crystal & symmetry & theory & remark & net magnetic moment [μB per atom] \\
\hline
Na₂MnSc₂O₅ & P3m1 & r2SCAN & - & 0.0 \\
perovskite Sc₃AlN & - & SCAN & - & 0.0 \\
Ca₁₁La₃Sm₂O₁₄ & P4mm & r2SCAN0 & 4f moments left out & 0.0 \\
Sc6Si & Pbcm & r2SCAN & the magnetic order is undecided & 0.5 \\
Sr₃Y₂Si₃ & Pbam & r2SCAN & - & 0.0 \\
CrRuO₅ & C2/c & HSE06+D3 & - & 0.0 \\
NiPd2 & I4/mmm & r2SCAN & - & 0.5 \\
BaV₄O₁₀·4H₂O & P1̄ & r2SCAN+U & - & 0.0 \\
Sb2SiSe7 & P21 & r2SCAN & - & 0.0 \\
CaF2 & P4/nmm & r2SCAN & - & 0.0 \\
hexagonal FeInO3 & P63/mmc & r2SCANh & - & 0.0 \\
TiN2O6 & P21 & r2SCAN+U+rVV10 & - & 0.0 \\
Ba₂CuCoN₂ & P2/c & r2SCAN & - & 0.0 \\
Bi & P2₁/m & r2SCAN & - & 0.0 \\
Sr₃Cu₂Tc₃O₁₀ & P1 & r2SCAN+U & - & 0.0 \\
ZrFe4Al8 & I4/mmm & r2SCAN & - & 0.5 \\
Zn₄MoN₄ & P4̄2₁m & r2SCAN & - & 0.0 \\
TcO₃ & Pm3̄m & HSE06 & - & 0.1 \\
CsRb₃CaCr₃Br₆Cl₆ & P1 & r2SCAN+rVV10 & the magnetic order is undecided & 0.2 \\
Li11CoGa4 & P-43m & r2SCAN & the magnetic order is undecided & 0.1 \\
Ni₂HfZrS₆ & R3̄m & r2SCAN+rVV10 & - & 0.0 \\
Co₁₅Ni₂Pd & P3̄1m & r2SCAN & - & 1.7 \\
FeSb₃O₆ & P6₃/mmc & r2SCAN+U+rVV10 & - & 0.0 \\
PtWSe₄ & P4₂/mcm & r2SCAN+rVV10 & - & 0.0 \\